Computed values

[r2SCAN+rVV10] C11H6ClO3P [P-1]: electron density of states mass = 8.8 m_e, effective density of conduction states at 300 K = 6.5e+20 per cm³, distance to the next conduction band = 0.01 eV, hole mass = 11 m_e, hole density of states mass = 9.3 m_e, effective density of valence states at 300 K = 7.1e+20 per cm³
[r²SCAN] TbGaTeO6 [P312]: electron density of states mass = 0.47 m_e, effective density of conduction states at 300 K = 8e+18 per cm³, distance to the next conduction band = 3.15 eV, hole mass = 5.6 m_e, hole density of states mass = 14 m_e, effective density of valence states at 300 K = 1.3e+21 per cm³
[r²SCAN] Ge2ON2 [Cmc21]: electron density of states mass = 0.32 m_e, effective density of conduction states at 300 K = 4.5e+18 per cm³, distance to the next conduction band = 1.37 eV, hole mass = 3.8 m_e, hole density of states mass = 4.6 m_e, effective density of valence states at 300 K = 2.4e+20 per cm³
[r2SCAN+rVV10] Rb2AgSrCl5 [Cmc21]: electron density of states mass = 0.47 m_e, effective density of conduction states at 300 K = 8e+18 per cm³, distance to the next conduction band = 0.70 eV, hole mass = 2.9 m_e, hole density of states mass = 4.0 m_e, effective density of valence states at 300 K = 2e+20 per cm³
[r²SCAN] CsNaC2 [Pbcm]: electron density of states mass = 1.7 m_e, effective density of conduction states at 300 K = 5.5e+19 per cm³, distance to the next conduction band = 0.18 eV, hole mass = 6.7 m_e, hole density of states mass = 11 m_e, effective density of valence states at 300 K = 8.6e+20 per cm³
[r2SCAN+U] Fe6OF11 [Amm2]: electron density of states mass = 16 m_e, effective density of conduction states at 300 K = 1.6e+21 per cm³, distance to the next conduction band of its spin = 0.04 eV, distance to the conduction bottom of the other spin = 2.05 eV, hole mass = 20 m_e, hole density of states mass = 11 m_e
[r2SCAN+U] Ca2BeMnO5 [Cmc21]: electron density of states mass = 2.6 m_e, effective density of conduction states at 300 K = 1e+20 per cm³, distance to the next conduction band of its spin = 0.32 eV, distance to the conduction bottom of the other spin = 0.90 eV, hole mass = 2.6 m_e, hole density of states mass = 1.9 m_e
[r2SCAN+U] Na2Co(SeO4)2 [P-1]: electron density of states mass = 0.62 m_e, effective density of conduction states at 300 K = 1.2e+19 per cm³, distance to the next conduction band of its spin = 0.33 eV, hole mass = 6.8 m_e, hole density of states mass = 11 m_e, effective density of valence states at 300 K = 9.6e+20 per cm³
[r²SCAN] Li2Pb3PuS6 [C2/m]: electron density of states mass = 10 m_e, effective density of conduction states at 300 K = 8.4e+20 per cm³, distance to the next conduction band of its spin = 0.18 eV, hole mass = 0.79 m_e, hole density of states mass = 1.0 m_e, effective density of valence states at 300 K = 2.6e+19 per cm³
[r2SCAN+rVV10] SrPuBr4 [R-3m]: electron density of states mass = 0.70 m_e, effective density of conduction states at 300 K = 1.5e+19 per cm³, distance to the next conduction band of its spin = 0.48 eV, distance to the conduction bottom of the other spin = 0.45 eV, hole mass = 7.7 m_e, hole density of states mass = 6.1 m_e
[r2SCAN+rVV10] RbSb2Se4 [P-1]: electron density of states mass = 1.3 m_e, effective density of conduction states at 300 K = 3.9e+19 per cm³, distance to the next conduction band = 0.14 eV, hole mass = 0.96 m_e, hole density of states mass = 1.5 m_e, effective density of valence states at 300 K = 4.6e+19 per cm³
[r²SCAN] CsSmMo2O8 [P-3m1]: electron density of states mass = 2.5 m_e, effective density of conduction states at 300 K = 9.9e+19 per cm³, distance to the next conduction band = 0.00 eV, hole mass = 5.0 m_e, hole density of states mass = 12 m_e, effective density of valence states at 300 K = 1.1e+21 per cm³
[r2SCAN+U+rVV10] KCoScCl6 [C2]: electron density of states mass = 10 m_e, effective density of conduction states at 300 K = 8.2e+20 per cm³, distance to the next conduction band of its spin = 0.49 eV, distance to the conduction bottom of the other spin = 0.61 eV, hole mass = 7.2 m_e, hole density of states mass = 5.9 m_e
[r²SCAN] RbK2CdH5 [I4/mcm]: electron density of states mass = 1.6 m_e, effective density of conduction states at 300 K = 5.1e+19 per cm³, distance to the next conduction band = 0.01 eV, hole mass = 2.3 m_e, hole density of states mass = 2.4 m_e, effective density of valence states at 300 K = 9.1e+19 per cm³
[r²SCAN] Rb3NaTiO4 [P21/c]: electron density of states mass = 0.57 m_e, effective density of conduction states at 300 K = 1.1e+19 per cm³, distance to the next conduction band = 0.80 eV, hole mass = 27 m_e, hole density of states mass = 23 m_e, effective density of valence states at 300 K = 2.7e+21 per cm³
[r2SCAN+rVV10] Rb2Ag2USe4 [C2/m]: electron density of states mass = 7.4 m_e, effective density of conduction states at 300 K = 5.1e+20 per cm³, distance to the next conduction band of its spin = 0.13 eV, hole mass = 2.1 m_e, hole density of states mass = 4.1 m_e, effective density of valence states at 300 K = 2e+20 per cm³